Compound & Space group & Case & Method & Remark & Result \\
\hline
InAuNiSn & C2/m & (0 1 0)-oriented surface, 8.3 Å slab & HSE06 & doubtful: it includes the strain energy of another functional's geometry & surface energy 1.0 J/m² \\
RbAgH$_{2}$Br$_{4}$ & I222 & (0 1 0)-oriented surface, 12.1 Å slab & HISS & - & ionization potential 7.2 eV \\
AgCu$_{5}$ & Cmmm & - & HSE06 & - & density of states within about 0.2 eV of the Fermi level 0.241 states/eV per atom \\
ScZr4Cu & P4/mmm & (110) surface, 8.9 Å film & HSE06 & doubtful: it includes the strain energy of another functional's geometry & surface energy 1.5 J/m² \\
PdNi$_{4}$ & C2/m & (1 0 0)-oriented surface, 7.2 Å slab & LDA & doubtful: it includes the strain energy of another functional's geometry & surface energy 2.8 J/m² \\
Co$_{5}$Ni$_{4}$Ag$_{3}$ & Cm & - & EAM (force field) & - & bulk modulus 134 GPa \\
Sc$_{6}$O$_{5}$ & C2/m & (0 1 0)-oriented surface, 4.7 Å slab & HSE06 & - & calculated band gap 0.0 eV \\
Sr$_{3}$CaS$_{4}$ & P4/mmm & (1 1 0)-oriented surface, 11.8 Å slab & AM05 & doubtful: it includes the strain energy of another functional's geometry & surface energy 0.4 J/m² \\
MgCdZn$_{2}$O$_{4}$ & I-4 & neutral missing Mg atom (v$_\text{Mg}$), relative to the pure elements, supercell of 32 atoms & SevenNet-0 (machine-learned potential) & - & formation energy 7.5 eV \\
Mg5PdZn2 & Fmmm & Au substituting for Pd, 1 in 8 & PBEsol & - & lattice constant a 9.800 Å; lattice constant b 9.881 Å; lattice constant c 12.22 Å; mean distance from the doped site to its 10 nearest neighbours 2.926 Å; change in volume per atom 0.333 % \\
CsK$_{4}$CuO$_{2}$Se & P4/mmm & N atom occupying an O lattice site (N$_\text{O}$), on 1 of 8 sublattice sites & SevenNet-l3i5 (machine-learned potential) & - & substitution energy 4.3 eV \\
Be$_{3}$HgTeS$_{3}$ & R3m & - & PBEsol & doubtful & static dielectric constant 11 \\